trigonal Sb2Te3 (P-3m1, no. 164), (0001) facet, top layer Te, then Sb, from the bulk band edges; r²SCAN+rVV10; ionisation energy 4.67 eV
orthorhombic ordered Cs0.75Na0.25Pb (Cmcm, no. 63), (010) facet, top layer Cs, then 2 Pb, from the bulk band edges; r2SCAN meta-GGA; ionisation energy 2.13 eV
monoclinic BaSn2O3 (C2/c, no. 15), (111) facet, top layer Sn, then Ba, from the bulk band edges; r2SCAN meta-GGA; ionisation energy 3.91 eV
YSc3O6 (Ia-3), (110) surface, ending in ScO over O and Sc2O2, from the bulk band edges; HSE06 hybrid DFT; ionisation energy 6.51 eV